Simulation summary

Crystal, Case, Method, Remark, Result
Na atom inserted into amorphous Si4O5N2, EF = (E_VBM + E_CBM)/2, HSE06 on r2SCAN geometries, not checked against measurements; a learned potential made the glass, thermodynamically stable charge state 1 e
otherwise clean Al0.5Ga0.5N(10-10) surface, "reaction NH3(g) + CH3* → NH2* + CH4(g) (exchange with a surface group; the molecule's H atom bonds to the surface group's C atom, and the rest of the molecule stays on the surface) at a surface Ga atom, co-adsorbed H on an adjacent N, slab supercell with 1.27 nm² surface area per side", r2SCAN+rVV10, one random arrangement of the alloy; the saddle covers only a later part of the step, "ZPE shift of the forward reaction barrier, from the adsorbed state -0.14 eV; ZPE correction to the transition state energy, referenced to the separated reactants -0.03 eV"
AlCl adlayer on the Al-terminated θ-CuAl2(001) surface, supercell area of 1.46 nm², RPBE//rev-vdW-DF2, not checked against measurements; at best metastable in rev-vdW-DF2, integral adsorption energy per adsorbate at 10.9 nm⁻² (negative if bound) -1.03 eV
"a 6-atom Co cluster on TiN(111), with a full layer of F in the places of the next N", lowest heaped or upright form, r2SCAN+rVV10, an idealized termination, "smallest Co-Co separation within the cluster 2.26 angstrom; closest contact with a surface F atom 2.20 angstrom; Σq_Bader over the cluster atoms 0.58 e; ms of the cluster (Hirshfeld, net) 14.3 Bohr magnetons; E_adh, frozen free-cluster reference (positive = bound) 0.92 eV"
electron-impact cracking of SO2(OH) gas to SO(OH)⁺ + O + 2e⁻, -, ωB97M-V//ωB97X-D3(BJ), not checked against measurements, thermodynamic threshold energy at 0 K 12.46 eV
antipolar Pbca HfO2 (100) slab in vacuum (6 cation layers), "bare surfaces, 1 × 2 lateral supercell, indices for lattice parameters 10.0, 5.2 and 5.0 Å", r2SCAN on r2SCAN+rVV10 geometries, not checked against measurements, E_surf (mean of both faces) 2.10 J m-2; ΔE vs. bulk monoclinic (P21/c) 617.5 meV per cation; total energy of the corresponding bulk phase relative to the bulk m-phase (P21/c) 44.1 meV per cation; absolute vacuum-level difference between the two surfaces 0.01 eV
"cerium-doped HfO2 in the polar Pca2_1 phase, Ce on 6.25% of cation sites", "zero stress, single Hf30Ce2O64 SQS cell, homogeneous polarization switching with polar and spacer layers interchanged", DFT (r2SCAN), not checked against measurements, "ΔE(reversed − initial), same dopant site occupancy 0.0 meV per formula unit; Ps along c (ΔP/2) 49.6 μC cm⁻²"
Kr + W system (two neutral atoms in free space), "lowest electronic state found, classical scattering, repulsive part of the potential, vs. center-of-mass energy", scalar-relativistic ωB97M-V, not checked against measurements, diffusion cross-section Q⁽¹⁾ at E = 100 eV 5.11 Å²; diffusion cross-section Q⁽¹⁾ at E = 300 eV 3.23 Å²; diffusion cross-section Q⁽¹⁾ at E = 1000 eV 1.80 Å²; diffusion cross-section Q⁽¹⁾ at E = 3000 eV 0.997 Å²
H-terminated Si(110) except at the reaction site, "reaction In(CH3)3(g) → In(CH3)2* + CH3* (dissociative adsorption) at two bonded surface atoms (bare Si and bare Si), 1.25 nm² supercell", r2SCAN+rVV10, not checked against measurements, "energy of adsorption before reaction, with negative values for bound states -0.83 eV; ΔE_rxn from the separated reactants to the product -3.27 eV"
N on O's site in amorphous InGaZnO4 of low density (5.24 g/cm³), -, HISS, "a learned potential made the glass; not checked against measurements, and a related check on crystals missed", standard deviation among sites of the thermodynamic charge transition level (+1/-1) 0.26 eV; site-to-site standard deviation of the charge transition level ε(+1/-1) relative to the VBM 0.26 eV
aqueous cleavage of the Si-O bond of Si(OSi(OH)3)F2-OSi(OH)3 (a cluster model of SiO2) by H3PO4, "3 extra explicit H2O, [etchant] = 1 M, associative pathway", LC-ωPBE-D3(BJ)/SMD//B3LYP-D4, "this method missed its lab check; in ωB97M-V/SMD it lies below a neighboring minimum, so is no barrier from that side", Gibbs free energy of the first transition state (Si-O bond formation) relative to the separated reactants at 25 °C 18.1 kJ mol⁻¹
*CHC(CH)O + *O → *CHC(C)O + *OH on Ru(10-15), -, r2SCAN+rVV10//rev-vdW-DF2, the same calculation in rev-vdW-DF2 missed its lab check, activation energy relative to the separately adsorbed reactants 1.66 eV
0.5 ML O(3-fold hollow)/Mo(110)-(2×1), "C atom (bonded to 3 H and Si; one of 2 alike) of intact adsorbed SiMe2(NMe2)2, areal coverage of 0.89 per square nanometer", r2SCAN ΔSCF on r2SCAN+rVV10 geometries, not checked against measurements; the hole is probably overscreened in this small cell, "C 1s CLS (reference: C bonded to 3 H and Si in gaseous BDMADMS, adsorbate-free surface WF added) -0.51 eV; final-state (screening) part of the C 1s shift (relative to C bonded to 3 H and Si in gaseous SiMe2(NMe2)2, after adding the adsorbate-free surface's work function) -1.55 eV"
zinc-blende BP, "Cl replacing P (Cl(P)), charge state +2, free-carrier scattering neglected, defect concentration 1 × 10²⁰ cm⁻³", r2SCAN + T-matrix and Boltzmann transport, this method missed its lab check on dopants that give free carriers, reduction in lattice thermal conductivity at 300 K 64 %; defect-induced thermal resistivity at 300 K 3.7 m K/kW
Ca-doped antipolar orthorhombic Pbca HfO2 with 3.12% Ca on the cation sites and 1.56% charge-compensating O vacancies on the O sites, "film constrained in plane to the (111) net of the polar phase, biaxially strained by 0%, own lowest-energy orientation, alloy modeled by one Hf31CaO63 SQS", DFT-LDA, not checked against measurements, shortest pseudocubic lattice parameter 4.965 angstrom; intermediate edge length of the pseudocubic cell 5.021 angstrom; longest pseudocubic lattice parameter 5.188 angstrom
gas-phase reaction GeH3(NCO) → GeH3 + NCO, -, r2SCAN-D4//PBE0-D3(BJ), not checked against measurements, bond dissociation enthalpy (BDE) at 298 K 388.4 kJ mol⁻¹